{"compound": "CaVAsO6", "space_group": "Cm", "system": "+0.5% biaxial strain in the (001) plane", "method": "HSE06", "computed E_gap [eV]": 3.87}
{"compound": "Ti4SeS7", "system": "sheet, +1.5% uniaxial strain along a shortest lattice vector", "method": "PBEsol", "remark": "doubtful: the cells may differ in a second way, such as a distortion that only some of them made, so their differences needn't come from the stated change", "EA [eV]": 5.66}
{"compound": "Li₃PS₄", "space_group": "I4̄2m", "system": "at 5 GPa", "method": "PET-OMAD-S (machine-learned potential)", "V/N [Å³ per atom]": 17.1}
{"compound": "Zr2Fe3Ga", "space_group": "P63/mmc", "system": "+2.4% biaxial strain in the (10-10) plane", "method": "LDA", "density of states N(E) averaged over approximately E_F ± 0.4 eV [states/eV per atom]": 0.799, "spin polarisation of the electronic states near the Fermi level [%]": 1.42, "largest local magnetic moment (spin contribution) [Bohr magnetons]": 1.495}
{"compound": "TaNbC₂", "space_group": "P4/mmm", "method": "r2SCAN", "density of states N(E) averaged over approximately E_F ± 0.2 eV [states/eV per atom]": 0.321, "average Fermi velocity [10⁵ m/s]": 8.946}
{"compound": "SrSnO₃", "space_group": "Cmcm", "method": "HSE06@PBE", "computed E_gap [eV]": 3.70, "experiment": "SrSnO3 (Pnma): optical gap = 3.88 eV (298 K, direct allowed transition, undoped, UV-visible absorption)"}
{"compound": "MgCdTe₂", "space_group": "I4̄2d", "method": "PET-OMAD-S (machine-learned potential)", "total energy with respect to the R3m structure [meV per atom]": 1.28}
{"compound": "RbC₈", "space_group": "P6/mmm", "system": "(0001) biaxial strain, ε = -1.5%", "method": "PBE", "remark": "doubtful", "density of states N(E) averaged over approximately E_F ± 0.2 eV [states/eV per atom]": 0.229}
{"compound": "HgZn₅STe₅", "space_group": "P3m1", "method": "HSEsol", "computed E_gap [eV]": 0.59}
{"compound": "Ca₂NiVO₆", "space_group": "P4/mmm", "method": "SevenNet-0 (machine-learned potential)", "remark": "without LO-TO splitting", "maximum zone-center phonon frequency (no LO-TO splitting) [cm^-1]": 631}
{"compound": "In3AlO6", "space_group": "R3", "system": "-1.6% biaxial strain in the (0001) plane", "method": "PBEsol", "computed E_gap [eV]": 1.84}
{"compound": "SrCaF₄", "space_group": "R3̄m", "method": "HSE06@PBE", "computed E_gap [eV]": 9.15}